With r²SCAN, we obtain for Al1 Cu1 Ru8 in P2/m a density of 11.12 g/cm³, an energy above competing phases of 89 meV/atom, a cohesive energy of 5.84 eV/atom and a states at Fermi level of 0.63 per eV per atom. With r2SCAN+rVV10, we obtain for Cu1 K2 Se4 V1 in Fddd a density of 3.95 g/cm³, an energy above competing phases of -17 meV/atom and a cohesive energy of 3.75 eV/atom. With r2SCAN+rVV10, we obtain for Rb2Cl in P-3m1 a density of 2.20 g/cm³, a cohesive energy of 2.45 eV/atom and a states at Fermi level of 0.287 per eV per atom. With r²SCAN, we obtain for NaHfTi2Ta4Bi2 in P4/mmm a density of 11.40 g/cm³, an energy above competing phases of 72 meV/atom, a cohesive energy of 5.44 eV/atom and a states at Fermi level of 0.90 per eV per atom. With GGA-PBEsol, we obtain for B4 In3 N4 Na2 Sn2 in P-6m2 a density of 4.06 g/cm³, an energy above competing phases of 109 meV/atom and a states at Fermi level of 0.20 per eV per atom. Calculations on niobium diarsenide in C2/m with r²SCAN yield a density of 7.38 g/cm³, an energy above competing phases of -80 meV/atom, a cohesive energy of 4.67 eV/atom and a states at Fermi level of 0.07 per eV per atom. In experiments on it, the density is 7.41 g/cm³ (monoclinic). With r²SCAN, we obtain for N10 Zr9 in P6_3/mmc a density of 6.87 g/cm³, an energy above competing phases of 56 meV/atom, a cohesive energy of 7.06 eV/atom and a states at Fermi level of 0.09 per eV per atom. Calculations on CsNa2Lu7O12 in C2/m with r²SCAN yield a density of 7.22 g/cm³, an energy above competing phases of 54 meV/atom and a cohesive energy of 6.39 eV/atom. With HSE, we obtain for Al7 Mn4 Te16 Y1 in P-4 a density of 4.57 g/cm³ and an energy above competing phases of 60 meV/atom. With r2SCAN+rVV10, we obtain for As3 Ga2 In1 Te2 Zn2 in Imm2 a density of 5.58 g/cm³, an energy above competing phases of 32 meV/atom and a cohesive energy of 3.06 eV/atom. Calculations on Cs3 Cu1 Li2 S2 Se1 in P2_1/m with rev-vdW-DF2 yield a density of 4.05 g/cm³ and an energy above competing phases of 33 meV/atom. With r2SCAN+rVV10, we obtain for KBi2 in C2/m a density of 6.61 g/cm³, an energy above competing phases of 39 meV/atom, a cohesive energy of 2.32 eV/atom and a states at Fermi level of 0.03 per eV per atom. With r2SCAN+rVV10, we obtain for KPb12MoS14 in R-3 a density of 7.05 g/cm³, an energy above competing phases of 43 meV/atom and a cohesive energy of 3.79 eV/atom. With r2SCAN+rVV10, we obtain for Ge7Se12F4 in P-4 a density of 4.52 g/cm³, an energy above competing phases of 18 meV/atom and a cohesive energy of 3.58 eV/atom. Calculations on Cu2HgTeI2 in P31 with r2SCAN+rVV10 yield a density of 6.63 g/cm³, an energy above competing phases of 48 meV/atom and a cohesive energy of 2.56 eV/atom. Calculations on ordered ZrGe0.75Si1.25 in I-4m2 with r²SCAN yield a density of 5.78 g/cm³, an energy above competing phases of 11 meV/atom, a cohesive energy of 5.46 eV/atom and a states at Fermi level of 0.23 per eV per atom.